Calculated properties

Compound & Space group & Case & Theory & Azimuthally averaged tensile surface stress [N/m] \\
\hline
FeCo3 & P4/mmm & (102) surface, ending in FeCo3 over FeCo3 & r2SCAN & 3.0 \\